DFT results

monoclinic Sn2GeSiO8 (C2), ε_biax = +1.5% in the (100) plane by GGA-PBEsol -> distance from oxygen to the furthest atom in its first coordination sphere 1.967 Å, strain perpendicular to the (100) plane -1.030 %
In8GeSiO16 (P-1), at 6 GPa by GGA-PBEsol -> distance from oxygen to the furthest atom in its first coordination sphere 2.286 Å, volume strain εV -6.211 %